With r²SCAN, we obtain for Si-site B at the commensurate tetragonal MoSi2(110)/TiN(111) heterointerface, Ti-terminated on the TiN side (one solute atom per 0.71 nm², matched at 4:9 surface cells, rotated by 0.1°, TiN strained by 0.9% and 0.6%) (remark: not checked against measurements; an idealized interface, with no sites tried inside the TiN; the conductor would break within itself first) an E_seg^surf for solute left on TiN after separation (reference: substitutional site in bulk MoSi2, negative if bound) of 0.23 eV.